DFT results

lead metastannate (PbSnO₃) (Pm3̄m), in the BaSnO₃ lattice by DFT-PBEsol => modulus of rigidity (Hill average) 74.51 GPa, polycrystalline Young's modulus (Hill) 184.7 GPa, elastic stiffness c11 216.8 GPa, elastic stiffness c12 68.51 GPa, elastic stiffness c44 74.74 GPa
Zr₂CS₂ (I4/mmm) by PBE+D3(BJ) => modulus of rigidity (Hill average) 35.93 GPa, polycrystalline Young's modulus (Hill) 90.15 GPa, elastic stiffness c11 276.8 GPa, elastic stiffness c12 94.64 GPa, elastic stiffness c13 11.00 GPa, elastic stiffness c33 33.95 GPa
GeSi₃C₄ (P3m1) by GFN1-xTB (tight binding) => modulus of rigidity (Hill average) 127.8 GPa, polycrystalline Young's modulus (Hill) 314.4 GPa, elastic stiffness c11 380.3 GPa, elastic stiffness c12 118.8 GPa, elastic stiffness c13 81.28 GPa
Al₂ScLa₃O₉ (P4/mmm) by PET-OMat-S (machine-learned potential) => modulus of rigidity (Hill average) 56.80 GPa, polycrystalline Young's modulus (Hill) 154.0 GPa, elastic stiffness c11 323.2 GPa, elastic stiffness c12 99.81 GPa, elastic stiffness c13 104.7 GPa, elastic stiffness c33 331.5 GPa
GaIn₂SbAs₂ (Imm2) by PET-OMat-S (machine-learned potential) => modulus of rigidity (Hill average) 26.05 GPa, polycrystalline Young's modulus (Hill) 65.98 GPa, ν_VRH 0.266, Vickers hardness predicted by an empirical model 3.934 GPa, longitudinal acoustic velocity (polycrystalline average) 3.920 km/s, polycrystalline transverse sound velocity 2.212 km/s
wurtzite CdTe (P63mc) by r2SCAN+SOC => modulus of rigidity (Hill average) 13.57 GPa, polycrystalline Young's modulus (Hill) 36.56 GPa, elastic stiffness c11 58.87 GPa, elastic stiffness c12 32.93 GPa, elastic stiffness c13 26.56 GPa, elastic stiffness c33 69.05 GPa; vs measured: CdTe (F-43m): shear modulus 14 GPa (polycrystal, 298 K), Young's modulus 38 GPa (polycrystal, 298 K)
FeSc₂NaO₆ (R3̄) by SevenNet-l3i5 (machine-learned potential) => modulus of rigidity (Hill average) 34.48 GPa, polycrystalline Young's modulus (Hill) 88.11 GPa, elastic stiffness c11 144.4 GPa, elastic stiffness c12 63.88 GPa, elastic stiffness c13 16.12 GPa, elastic stiffness c33 125.2 GPa
B20 rhodium monosilicide by DFT (LDA) => modulus of rigidity (Hill average) 97.66 GPa, polycrystalline Young's modulus (Hill) 260.3 GPa, elastic stiffness c11 377.7 GPa, elastic stiffness c12 199.7 GPa, elastic stiffness c44 103.9 GPa, ν_VRH 0.333